First-principles data

r2SCAN+rVV10 gives a surface Co atom (bonded to 9 Co, and to Cl of the adsorbate; level with the adsorbate-free surface's top heavy atom; one of 6 alike) beside reacted MoOCl4 (split into Cl2MoO (on Co) and 2 × Cl (on Co)) on pristine Co(0001) (surface concentration Γ = 1.19 nm⁻²) (remark: other products may be lower) a shortest bond length Co-Co of 2.41 Å, a longest bond length Co-Co of 2.55 Å and a bond length Co-Cl (to the adsorbate) of 2.31 Å.